Compound & Symmetry & System & Theory & Remark & Result \\
\hline
YCo4Ni & Cmmm & - & MACE-MPA-0 (machine-learned potential) & - & shear modulus (Hill average) 63.30 GPa; Young's modulus (Hill average) 166.2 GPa; highest zone-centre vibration of the computed cell 267.3 cm⁻¹; energy of mixing from YNi5 and YCo5 in the P6/mmm structure 17.27 meV/atom; Poisson's ratio (Hill average) 0.313; longitudinal speed of sound in a polycrystal 5.514 km/s \\
CoNiB & Ima2 & (0 1 0) surface, thickness t = 9.9 Å & PBE & - & surface energy 2.72 J/m² \\
LaScH4 & R-3m & (11-20) surface, thickness t = 5.5 Å & PBE & - & density of states within about 0.2 eV of the Fermi level 0.403 states/eV per atom \\
PbSnO2 & P4/nmm & two-dimensional crystal, 1L & revPBE+D3(BJ) & doubtful & electron affinity 1.20 eV \\
perovskite yttrium chromite & - & (0 0 1) surface, thickness t = 7.8 Å & PBEsol & not the ground state & mean distance to the nearest neighbour 1.987 Å; distance between the film's outermost nuclei 6.849 Å; shortest distance between two atoms 1.883 Å \\
Cd12S10TeSe & P1 & - & Stillinger-Weber (force field) & - & shear modulus (Hill average) 37.86 GPa; Young's modulus (Hill average) 93.47 GPa; highest zone-centre vibration of the computed cell 376.2 cm⁻¹; energy of mixing from Cd6S5Se and Cd6S5Te in the Cm structure 0.723 meV/atom; Poisson's ratio (Hill average) 0.234; longitudinal speed of sound in a polycrystal 4.653 km/s \\
FeNi2 & I4/mmm & cobalt incorporated on the iron sublattice, Co doping level: 11.1% & PBEsol & - & density of states within about 0.4 eV of the Fermi level 1.006 states/eV per atom; spin polarisation near the Fermi level -45.00 %; net spin moment of the cell 33.23 μB; largest spin moment on one atom 2.601 μB \\
Pb4HfZrSn2O12 & Amm2 & - & MACE-MPA-0 (machine-learned potential) & doubtful: the cell and its end members may not have kept one structure & energy of mixing from Pb2ZrSnO6 and Pb2HfSnO6 in the Pmm2 structure 0.594 meV/atom \\